CaPd2Zn3 (P6/mmm)
functional: r2SCAN
nearest neighbours (Pd–Zn): 2.61 Å
nearest neighbours (Ca–Pd): 3.08 Å

Ca4PbSn (P4/mmm, #123)
functional: r2SCAN
nearest neighbours (Ca–Sn): 3.27 Å
nearest neighbours (Ca–Pb): 3.28 Å

Ru2OBr8 (C2/m, #12)
functional: r²SCAN+rVV10
nearest neighbours (Ru–O): 1.79 Å
nearest neighbours (Br–Br): 2.33 Å
nearest neighbours (Ru–Br): 2.43 Å

MgFe4(PO4)4 (P-1, #2)
functional: r²SCAN+U
nearest neighbours (P–O): 1.50 Å
nearest neighbours (Fe–O): 1.86 Å
nearest neighbours (Mg–O): 2.03 Å

ZrCoRu2C (P4/mmm, #123)
functional: r2SCAN
nearest neighbours (Co–C): 1.93 Å
nearest neighbours (Ru–C): 2.04 Å
nearest neighbours (Zr–Ru): 2.81 Å

Y3MgAgAu2Al2 (Amm2, #38)
functional: r2SCAN
nearest neighbours (Ag–Al): 2.69 Å
nearest neighbours (Mg–Ag): 2.78 Å
nearest neighbours (Au–Al): 2.83 Å
nearest neighbours (Y–Au): 2.98 Å

Ag5Bi2O6 (P-31m, #162)
functional: r2SCAN
nearest neighbours (Ag–O): 2.09 Å
nearest neighbours (Bi–O): 2.30 Å

CoPtGe2 (Pmc2_1, #26)
functional: r2SCAN
nearest neighbours (Co–Ge): 2.34 Å
nearest neighbours (Pt–Ge): 2.44 Å

Tl2TcBr6 (Fm-3m, #225)
functional: r²SCAN+rVV10
nearest neighbours (Tc–Br): 2.51 Å
nearest neighbours (Tl–Br): 3.62 Å

MgAg5 (Amm2, #38)
functional: r2SCAN
nearest neighbours (Ag–Ag): 2.89 Å
nearest neighbours (Mg–Ag): 2.89 Å

BaZnIn (P-6m2)
functional: r2SCAN
nearest neighbours (Zn–In): 2.86 Å
nearest neighbours (Ba–Zn): 3.61 Å

Ca3PuO6 (R-3)
functional: r²SCAN+U
nearest neighbours (Pu–O): 2.06 Å
nearest neighbours (Ca–O): 2.30 Å

Ba3CoRu2O9 (P-3m1, #164)
functional: r²SCAN+U
nearest neighbours (Ru–O): 1.92 Å
nearest neighbours (Co–O): 2.10 Å
nearest neighbours (Ba–O): 2.84 Å

ScZrAuIn (P4mm)
functional: r2SCAN
nearest neighbours (Sc–Au): 2.90 Å
nearest neighbours (Zr–Au): 2.99 Å
nearest neighbours (Zr–In): 3.13 Å

Ca3AgZn2 (P4/mmm, #123)
functional: r2SCAN
nearest neighbours (Ca–Zn): 3.16 Å
nearest neighbours (Ca–Ag): 3.20 Å

V6FeIn (Pm-3, #200)
functional: r2SCAN
nearest neighbours (V–V): 2.26 Å
nearest neighbours (V–Fe): 2.66 Å
nearest neighbours (V–In): 2.72 Å

YCdIn (P6_3mc, #186)
functional: r2SCAN
nearest neighbours (Cd–In): 2.85 Å
nearest neighbours (Y–Cd): 3.16 Å

TlScP2S6 (Fdd2, #43)
functional: r²SCAN+rVV10
nearest neighbours (P–S): 2.02 Å
nearest neighbours (Sc–S): 2.57 Å
nearest neighbours (Tl–S): 3.16 Å

Na2BiCrSe4 (P2/m, #10)
functional: r2SCAN
nearest neighbours (Cr–Se): 2.62 Å
nearest neighbours (Bi–Se): 2.90 Å
nearest neighbours (Na–Se): 2.90 Å

Fe2(HPO3)F2 (Pnma, #62)
functional: r²SCAN+U
nearest neighbours (H–P): 1.39 Å
nearest neighbours (P–O): 1.53 Å
nearest neighbours (Fe–F): 2.05 Å

Ni8Pt2Cu (C2/m, #12)
functional: r2SCAN
nearest neighbours (Ni–Ni): 2.42 Å
nearest neighbours (Ni–Cu): 2.46 Å
nearest neighbours (Ni–Pt): 2.50 Å

V2PdGa (P4/mmm, #123)
functional: r2SCAN
nearest neighbours (Pd–Ga): 2.58 Å
nearest neighbours (V–V): 2.58 Å

Ag3VO4 (Pmn2_1, #31)
functional: r2SCAN
nearest neighbours (V–O): 1.70 Å
nearest neighbours (Ag–O): 2.23 Å

La2Mg4CuAu (Amm2, #38)
functional: r2SCAN
nearest neighbours (Mg–Cu): 2.74 Å
nearest neighbours (Mg–Au): 2.79 Å
nearest neighbours (La–Cu): 2.97 Å
nearest neighbours (La–Au): 3.01 Å

Nb4Co2C (Fd-3m, #227)
functional: r2SCAN
nearest neighbours (Nb–C): 2.18 Å
nearest neighbours (Nb–Co): 2.52 Å

C8H14NO7V (P-1, #2)
functional: r²SCAN+rVV10
nearest neighbours (H–C): 1.09 Å
nearest neighbours (C–O): 1.21 Å
nearest neighbours (N–C): 1.49 Å
nearest neighbours (V–O): 1.59 Å

CuCrHfS4 (Imma)
functional: r2SCAN
nearest neighbours (Cu–S): 2.28 Å
nearest neighbours (Cr–S): 2.44 Å
nearest neighbours (Hf–S): 2.53 Å

BaAu4Ga4 (P4_2/nmc, #137)
functional: r2SCAN
nearest neighbours (Au–Ga): 2.60 Å
nearest neighbours (Ba–Au): 3.46 Å

BaSr3Zn (C2/m, #12)
functional: r2SCAN
nearest neighbours (Sr–Zn): 3.18 Å
nearest neighbours (Ba–Zn): 3.31 Å

Ni2RhPt9 (P4/mmm, #123)
functional: r2SCAN
nearest neighbours (Ni–Pt): 2.72 Å
nearest neighbours (Pt–Pt): 2.72 Å
nearest neighbours (Rh–Pt): 2.74 Å

Y2Pt4InSn3 (P-4m2, #115)
functional: r2SCAN
nearest neighbours (Pt–Sn): 2.55 Å
nearest neighbours (Pt–In): 2.69 Å
nearest neighbours (Y–Sn): 3.37 Å

Pb2RuCl8 (C2/m, #12)
functional: r²SCAN+rVV10
nearest neighbours (Ru–Cl): 2.27 Å
nearest neighbours (Pb–Cl): 2.75 Å